First-principles data

Formula; Symmetry; System; Method; Remark; Result
outward migration of fluorine at the Al/Co-terminated (110) surface of CoAl; -; 4.4 F/nm² adlayer (3 per cell), initial state: weakest-bound atom at its most stable site up to 2.15 Å deep, final state: at its most stable surface site, others adsorbed throughout; RPBE on rescaled rev-vdW-DF2 geometries; not checked against measurements; overall barrier (without zero-point energy) 0.06 eV
Si0.5Ge0.5(100)-(2×1), with one H on each dimer atom; -; etch step (*Ge)2(*SiH)Ge• + CHF3(g) → (*Ge)2(*SiH)GeF + CHF2(g) (the dangling bond taking F from CHF3), 1.22 nm² cell; r²SCAN+rVV10; one random arrangement of the alloy; "change in the cell's outward dipole (at the transition state, from the surface before the step) 0.19 e Å; Hirshfeld charge of the reacting Ge atom (at the transition state) 0.10 e; Hirshfeld charge of the reacting C atom (at the transition state) 0.22 e; Hirshfeld charge of the reacting F atom (at the transition state) -0.21 e; change in the cell's outward dipole (after the step, with any gaseous product gone, from the surface before the step) -0.21 e Å"
amorphous Ga-Zn oxide (Ga:Zn = 5:1); -; "Ga atom (bonded to 5 O; 3.91 Å from the defect) at an O vacancy with one H 2.4 Å away (charge -1; as H on metal; the missing O was bonded to 2 Ga and 1 Zn; the metals nearest to the vacant site are Ga at 1.5 Å, Zn at 1.7 Å, Ga at 2.1 Å, Ga at 2.6 Å and Ga at 2.9 Å)"; LAK on r²SCAN geometries; "such values missed their lab check; a learned potential made the glass; metals trap two of the electrons"; quadrupole coupling C_Q of ⁷¹Ga 20.0 MHz
NbN; P-6m2; dissolved Pt, rich limits set by the pure elements or spontaneous vacancies, ignoring other compounds; RPBE on r²SCAN geometries; not checked against measurements; "equilibrium activation energy of diffusion as an interstitial, from its most stable site (Nb-rich) 8.59 eV; equilibrium activation energy of diffusion as an interstitial, from its most stable site (N-rich) 10.50 eV"